{"formula": "LiZnAs", "sg": "P4/nmm", "xc": "PBEsol", "elastic Debye temperature [K]": 272.9}